Computed values

## tetragonal PbCaSn2O6 (P4/mmm, No. 123)
revTPSS results
calculated minimum direct energy gap: 2.945 eV

## Nb (Im-3m), +1% biaxial strain in the (001) plane
DFT-PBE results
calculated band-gap energy: 0.00 eV
experiment: unstrained Nb (Im-3m): band gap 0 eV (a metal, no gap)